1. untwisted (0°) bilayer of MgBr₂ atop HfSe₂ with the stacking sequence AbC AbC, sites labeled bottom to top, uppercase for anions and lowercase for cations, strained to the same lattice parameter: r2SCAN+rVV10 (remark: not checked against measurements) Γ-point valence band edge referenced to the upper vacuum level -5.867 eV, proportion of the valence-band-edge state localised in layer 1 from the bottom 100 %, proportion of the valence-band-edge state localised in layer 2 from the bottom 0.00 %, M-valley conduction band edge E_c relative to the vacuum level on the upper side -4.842 eV, fraction of the CBM probability density in layer 1 from the bottom 100 %, fraction of the CBM probability density in layer 2 from the bottom 0.00 %
2. monolayer GaSe-type AlSe on a polar monolayer of CuInP2Se6, √3×√3 on 1×1 cells, rotated by 30°, the polar layer strained to fit, the polar layer's dipole towards GaSe-type AlSe, which lies on its side with the Cu: r2SCAN+rVV10 (remark: not checked against measurements) VBM relative to the vacuum level above, at Γ of the folded supercell Brillouin zone -5.700 eV, proportion of the valence-band-edge state localised in layer 1 from the bottom 100 %, proportion of the valence-band-edge state localised in layer 2 from the bottom 0.00 %, conduction band edge position at the folded-zone centre, referred to the vacuum above the upper surface -4.312 eV, fraction of the CBM probability density in layer 1 from the bottom 96 %, fraction of the CBM probability density in layer 2 from the bottom 4 %
3. R-type WGe₂N₄ bilayer with AbBcBbA BcCaCcB stacking, stacking notation starts at the bottom, capitals mark anions: rev-vdW-DF2 with spin-orbit coupling (remark: not checked against measurements) valence band edge vs. the vacuum level above the top surface (at 0.09 of the way along Γ→K) -5.404 eV, proportion of the valence-band-edge state localised in layer 1 from the bottom 76 %, proportion of the valence-band-edge state localised in layer 2 from the bottom 24 %, vacuum-aligned CBM at K (top-side vacuum reference) -4.283 eV, fraction of the CBM probability density in layer 1 from the bottom 0.00 %, fraction of the CBM probability density in layer 2 from the bottom 100 %
4. a parallel bilayer of CdCl2 on HfSe2 in AbC AbC stacking, sites lettered from the bottom, anions in capitals, strained to a common lattice: HSE06 on r2SCAN+rVV10 geometries (remark: not checked against measurements) Γ-point valence band edge referenced to the upper vacuum level -6.105 eV, proportion of the valence-band-edge state localised in layer 1 from the bottom 100 %, proportion of the valence-band-edge state localised in layer 2 from the bottom 0.00 %, M-valley conduction band edge E_c relative to the vacuum level on the upper side -4.744 eV, fraction of the CBM probability density in layer 1 from the bottom 100 %, fraction of the CBM probability density in layer 2 from the bottom 0.00 %
5. bilayer of GaSe-type Ga2SSe (S-Ga-Ga-Se from the bottom) on SnS2 in AbC AccA stacking, sites labeled bottom to top, uppercase for anions and lowercase for cations, strained to the same lattice parameter: rev-vdW-DF2 (remark: not checked against measurements) VBM relative to the vacuum level above -5.998 eV, conduction band edge E_c relative to the vacuum level on the upper side -5.138 eV
6. a bilayer of GaSe-type GaInS2 (S-In-Ga-S from the bottom) on GaSe in AbbA CbbC stacking, sites lettered from the bottom, anions in capitals, strained to a common lattice: DFT (LDA) (remark: not checked against measurements) VBM relative to the vacuum level above -5.541 eV, conduction band edge E_c relative to the vacuum level on the upper side -4.360 eV
7. α-In₂Se₃-type monolayer Al₂S₂Se (S-Al-S-Al-Se, bottom to top), reversed polarity (4-fold metal at top), cell clamped to the polar one (4-fold metal at bottom): PBEsol with spin-orbit coupling (remark: not checked against measurements) valence band edge relative to the vacuum level above the top surface (at 0.23 of the distance from Γ to M) -5.190 eV, M-valley conduction band edge E_c relative to the vacuum level on the upper side -2.899 eV
8. monolayer H-MoTe2 on a polar monolayer of CuBiP2S6, √3×√3 on 1×1 cells, rotated by 30°, the polar layer strained to fit, the polar layer's dipole towards H-MoTe2, which lies on its side with the Cu: HSE06 on r2SCAN+rVV10 geometries (remark: not checked against measurements) VBM relative to the vacuum level above, at Γ of the folded supercell Brillouin zone -5.225 eV, proportion of the valence-band-edge state localised in layer 1 from the bottom 0.00 %, proportion of the valence-band-edge state localised in layer 2 from the bottom 100 %, conduction band edge position at the folded-zone centre, referred to the vacuum above the upper surface -3.686 eV, fraction of the CBM probability density in layer 1 from the bottom 0.00 %, fraction of the CBM probability density in layer 2 from the bottom 100 %
9. 6-layer stack of BN in Ab Bc Ab Bc Ca Ab stacking, stacking notation starts at the bottom, capitals mark anions: HSE06 on r2SCAN+rVV10 geometries (remark: not checked against measurements) VB edge position at K relative to E_vac on the upper side -6.278 eV, proportion of the valence-band-edge state localised in layer 1 from the bottom 98 %, proportion of the valence-band-edge state localised in layer 2 from the bottom 0.00 %, proportion of the valence-band-edge state localised in layer 3 from the bottom 2 %, proportion of the valence-band-edge state localised in layer 4 from the bottom 0.00 %, proportion of the valence-band-edge state localised in layer 5 from the bottom 0.00 %
10. one-layer AlInSeTe₂ sheet isostructural with α-In₂Se₃, atomic layers Te-Al-Se-In-Te counted from the bottom, reversed polarity (4-fold metal at top), cell clamped to the polar one (4-fold metal at bottom): DFT (LDA) (remark: not checked against measurements) VBM relative to the vacuum level above -4.869 eV, conduction band edge E_c relative to the vacuum level on the upper side -3.725 eV
11. monolayer HfS2 on a polar monolayer of CuGaP2Se6, √3×√3 on 1×1 cells, rotated by 30°, the polar layer strained to fit, the polar layer's dipole away from HfS2, which lies on its side without the Cu: HSE06 on r2SCAN+rVV10 geometries (remark: not checked against measurements) VBM relative to the vacuum level above, at Γ of the folded supercell Brillouin zone -6.344 eV, proportion of the valence-band-edge state localised in layer 1 from the bottom 100 %, proportion of the valence-band-edge state localised in layer 2 from the bottom 0.00 %, CBM energy w.r.t. the top-side vacuum level, at M of the supercell BZ -4.940 eV, fraction of the CBM probability density in layer 1 from the bottom 1 %, fraction of the CBM probability density in layer 2 from the bottom 99 %
12. ML PtSe₂ atop polar ML CuGaP₂Se₆, commensurate √3×√3/1×1 stack, 30° relative rotation, matching strain applied to the polar layer, its dipole moment directed away from PtSe₂, which faces its copper-free side: rev-vdW-DF2 with spin-orbit coupling (remark: not checked against measurements) valence band maximum relative to the vacuum above (at 0.67 of the way from Γ to M in the supercell's folded zone) -5.647 eV, proportion of the valence-band-edge state localised in layer 1 from the bottom 17 %, proportion of the valence-band-edge state localised in layer 2 from the bottom 83 %, conduction band edge position at the folded-zone centre, referred to the vacuum above the upper surface -5.269 eV, fraction of the CBM probability density in layer 1 from the bottom 91 %, fraction of the CBM probability density in layer 2 from the bottom 9 %
13. bilayer ZnBr₂ in the CdI₂ structure, parallel, AbC BcA stacked, stacking notation starts at the bottom, capitals mark anions: optB86b-vdW (remark: not checked against measurements) VBM relative to the vacuum level above -7.070 eV, conduction band edge E_c relative to the vacuum level on the upper side -3.866 eV
14. bilayer of ZrSSe (S-Zr-Se from the bottom) in AbC AcB stacking, stacking notation starts at the bottom, capitals mark anions: HSE06 on r2SCAN+rVV10 geometries (remark: not checked against measurements) Γ-point valence band edge referenced to the upper vacuum level -6.471 eV, proportion of the valence-band-edge state localised in layer 1 from the bottom 26 %, proportion of the valence-band-edge state localised in layer 2 from the bottom 74 %, M-valley conduction band edge E_c relative to the vacuum level on the upper side -5.060 eV, fraction of the CBM probability density in layer 1 from the bottom 68 %, fraction of the CBM probability density in layer 2 from the bottom 32 %
15. a 5-layer stack of MoSe2 in AbA BcB AbA BcB CaC stacking, sites lettered from the bottom, anions in capitals: HSE06 on r2SCAN+rVV10 geometries (remark: not checked against measurements) Γ-point valence band edge referenced to the upper vacuum level -5.486 eV, proportion of the valence-band-edge state localised in layer 1 from the bottom 4 %, proportion of the valence-band-edge state localised in layer 2 from the bottom 21 %, proportion of the valence-band-edge state localised in layer 3 from the bottom 33 %, proportion of the valence-band-edge state localised in layer 4 from the bottom 32 %, proportion of the valence-band-edge state localised in layer 5 from the bottom 10 %
16. an antiparallel bilayer of GaSe-type GaTe in AbbA BaaB stacking, sites lettered from the bottom, anions in capitals: rev-vdW-DF2 with spin-orbit coupling (remark: not checked against measurements) valence band edge relative to the vacuum level above the top surface (at 0.13 of the distance from Γ to M) -5.013 eV, proportion of the valence-band-edge state localised in layer 1 from the bottom 50 %, proportion of the valence-band-edge state localised in layer 2 from the bottom 50 %, M-valley conduction band edge E_c relative to the vacuum level on the upper side -4.302 eV, fraction of the CBM probability density in layer 1 from the bottom 50 %, fraction of the CBM probability density in layer 2 from the bottom 50 %
17. a bilayer of GaSe-type Ga2SSe (Se-Ga-Ga-S from the bottom) on ZrS2 in AbC AbbA stacking, sites lettered from the bottom, anions in capitals, strained to a common lattice: HSE06 on r2SCAN+rVV10 geometries (remark: not checked against measurements) valence band edge vs. the vacuum level above the top surface (at 0.21 of the way along Γ→K) -6.547 eV, proportion of the valence-band-edge state localised in layer 1 from the bottom 9 %, proportion of the valence-band-edge state localised in layer 2 from the bottom 91 %, M-valley conduction band edge E_c relative to the vacuum level on the upper side -5.296 eV, fraction of the CBM probability density in layer 1 from the bottom 99 %, fraction of the CBM probability density in layer 2 from the bottom 1 %
18. a bilayer of GaSe-type Ga2SeTe (Te-Ga-Ga-Se from the bottom) on ZrSe2 in AbC BaaB stacking, sites lettered from the bottom, anions in capitals, strained to a common lattice: DFT (LDA) (remark: not checked against measurements; rough, as the gap is nearly or fully closed) VBM relative to the vacuum level above -5.183 eV, conduction band edge E_c relative to the vacuum level on the upper side -5.336 eV
19. 6-layer WS₂ polytype stacked AbA CaC BcB CaC AbA BcB (anion sites in capitals, lettered from the bottom), stacking notation starts at the bottom, capitals mark anions: rev-vdW-DF2 (remark: not checked against measurements) VBM relative to the vacuum level above -5.450 eV, conduction band edge E_c relative to the vacuum level on the upper side -4.414 eV
20. AbA BcB-stacked Janus bilayer WSSe (S-W-Se/Se-W-S), 1 GPa pressure applied perpendicular to the layers, first letter is the lowest site, anion sites in capitals: rev-vdW-DF2 with spin-orbit coupling (remark: not checked against measurements) VB edge position at K relative to E_vac on the upper side -5.794 eV, proportion of the valence-band-edge state localised in layer 1 from the bottom 2 %, proportion of the valence-band-edge state localised in layer 2 from the bottom 98 %, conduction band minimum at 0.55 of the way along Γ–K relative to the top vacuum level -4.575 eV, fraction of the CBM probability density in layer 1 from the bottom 60 %, fraction of the CBM probability density in layer 2 from the bottom 40 %
21. 1L-NbOCl₂ in the NbOI₂-type phase, under -2% uniaxial strain along the chain axis, halide-bridged axis clamped, relaxed from polar starting geometry: DFT (r2SCAN) (remark: not checked against measurements) VBM relative to the vacuum level above -6.341 eV, conduction band edge E_c relative to the vacuum level on the upper side -5.317 eV
22. bilayer of H-MoSeTe (Te-Mo-Se from the bottom) on H-MoSeTe (Se-Mo-Te from the bottom) in AbA BaB stacking, stacking notation starts at the bottom, capitals mark anions: HSE06 on r2SCAN+rVV10 geometries (remark: not checked against measurements) VB edge position at K relative to E_vac on the upper side -5.853 eV, proportion of the valence-band-edge state localised in layer 1 from the bottom 50 %, proportion of the valence-band-edge state localised in layer 2 from the bottom 50 %, conduction band minimum at 0.58 of the way along Γ–K relative to the top vacuum level -4.296 eV, fraction of the CBM probability density in layer 1 from the bottom 50 %, fraction of the CBM probability density in layer 2 from the bottom 50 %
23. AbbA–CaaC–AbbA–BccB-stacked 4L GaS, stacking notation starts at the bottom, capitals mark anions: rev-vdW-DF2 with spin-orbit coupling (remark: not checked against measurements) valence band edge vs. the vacuum level above the top surface (at 0.07 of the way along Γ→K) -5.936 eV, proportion of the valence-band-edge state localised in layer 1 from the bottom 13 %, proportion of the valence-band-edge state localised in layer 2 from the bottom 35 %, proportion of the valence-band-edge state localised in layer 3 from the bottom 37 %, proportion of the valence-band-edge state localised in layer 4 from the bottom 15 %, energy of the conduction band bottom at the zone centre with the top-side vacuum level set to zero -4.187 eV
24. SnSSe/ZrSe₂ heterobilayer (top/bottom) in AbC/AcB stacking, upper layer Se-Sn-S bottom to top, sites labeled bottom to top, uppercase for anions and lowercase for cations, strained to the same lattice parameter: r2SCAN+rVV10 (remark: not checked against measurements) Γ-point valence band edge referenced to the upper vacuum level -6.171 eV, proportion of the valence-band-edge state localised in layer 1 from the bottom 99 %, proportion of the valence-band-edge state localised in layer 2 from the bottom 1 %, M-valley conduction band edge E_c relative to the vacuum level on the upper side -5.433 eV, fraction of the CBM probability density in layer 1 from the bottom 55 %, fraction of the CBM probability density in layer 2 from the bottom 45 %
25. a bilayer of GaSe-type Ga2SSe (S-Ga-Ga-Se from the bottom) on GaSe in AbbA BaaB stacking, sites lettered from the bottom, anions in capitals, strained to a common lattice: DFT (LDA) (remark: not checked against measurements) VBM relative to the vacuum level above -5.590 eV, conduction band edge E_c relative to the vacuum level on the upper side -3.974 eV
26. antiparallel bilayer of H-WTe2 on ZrS2 in AbC BaB stacking, sites labeled bottom to top, uppercase for anions and lowercase for cations, strained to the same lattice parameter: optB86b-vdW (remark: not checked against measurements; rough, as the gap is nearly or fully closed) VBM relative to the vacuum level above -4.923 eV, conduction band edge E_c relative to the vacuum level on the upper side -5.086 eV
27. a bilayer of ZrSSe (S-Zr-Se from the bottom) on HfSe2 in AbC BaC stacking, sites lettered from the bottom, anions in capitals, strained to a common lattice: rev-vdW-DF2 with spin-orbit coupling (remark: not checked against measurements) Γ-point valence band edge referenced to the upper vacuum level -5.544 eV, proportion of the valence-band-edge state localised in layer 1 from the bottom 99 %, proportion of the valence-band-edge state localised in layer 2 from the bottom 1 %, M-valley conduction band edge E_c relative to the vacuum level on the upper side -5.368 eV, fraction of the CBM probability density in layer 1 from the bottom 1 %, fraction of the CBM probability density in layer 2 from the bottom 99 %
28. bilayer of WSiGeN4 (N-Si-N-W-N-Ge-N from the bottom) on WSi2N4 in AbBcBbA CbBaBbC stacking, sites labeled bottom to top, uppercase for anions and lowercase for cations, strained to the same lattice parameter: optB86b-vdW (remark: not checked against measurements) VBM relative to the vacuum level above -5.748 eV, conduction band edge E_c relative to the vacuum level on the upper side -3.906 eV
29. antiparallel bilayer of CdI₂-type ZnCl₂ on HfS₂ with AbC AcB stacking, sites labeled bottom to top, uppercase for anions and lowercase for cations, strained to the same lattice parameter: DFT (LDA) (remark: not checked against measurements) VBM relative to the vacuum level above -6.179 eV, conduction band edge E_c relative to the vacuum level on the upper side -5.368 eV
30. monolayer In₂SSe₂ in the α-In₂Se₃ structure with atomic sequence Se–In–S–In–Se from bottom to top, optimized from a polar initial structure, lower metal tetrahedrally and upper metal octahedrally coordinated: DFT (LDA) (remark: not checked against measurements) VBM relative to the vacuum level above -6.540 eV, conduction band edge E_c relative to the vacuum level on the upper side -5.719 eV
31. monolayer PtSSe on monolayer PtS₂, S-Pt-Se from the bottom, in AbC AbC stacking, sites labeled bottom to top, uppercase for anions and lowercase for cations, strained to the same lattice parameter: r2SCAN+rVV10 (remark: not checked against measurements) valence band edge vs. the vacuum level above the top surface (at 0.23 of the way along Γ→K) -5.206 eV, proportion of the valence-band-edge state localised in layer 1 from the bottom 44 %, proportion of the valence-band-edge state localised in layer 2 from the bottom 56 %, conduction band minimum at 0.83 of the way along Γ–K relative to the top vacuum level -4.256 eV, fraction of the CBM probability density in layer 1 from the bottom 28 %, fraction of the CBM probability density in layer 2 from the bottom 72 %
32. bilayer of WSiGeN4 (N-Si-N-W-N-Ge-N from the bottom) on WSiGeN4 (N-Ge-N-W-N-Si-N from the bottom) in AbBcBbA CbBaBbC stacking, stacking notation starts at the bottom, capitals mark anions: HSE06 on r2SCAN+rVV10 geometries (remark: not checked against measurements) Γ-point valence band edge referenced to the upper vacuum level -5.820 eV, proportion of the valence-band-edge state localised in layer 1 from the bottom 50 %, proportion of the valence-band-edge state localised in layer 2 from the bottom 50 %, vacuum-aligned CBM at K (top-side vacuum reference) -3.632 eV, fraction of the CBM probability density in layer 1 from the bottom 50 %, fraction of the CBM probability density in layer 2 from the bottom 50 %